Calculated properties

Crystal & Symmetry & System & Theory & Remark & Result \\
\hline
Cs₂NbI₆ & Fm3̄m & -2.4% biaxial strain in the (110) plane & DFT-PBEsol & - & energy relative to the unstrained structure 3.871 meV per atom; mean in-plane stress (negative in compression) -0.656 GPa \\
KAcFeH6 & P3m1 & - & DFT-HSE06 & - & volume per atom 11 A^3/atom \\
C₁₈H₈N₄O₂ & C2/m & at 4 GPa & HSE06+D3 & doubtful & harmonic average of the effective mass of holes over crystal directions 1.573 m0 \\
Fe₆TlGe & P4/mmm & - & PET-OMat-S (machine-learned potential) & - & incompressibility 120 GPa \\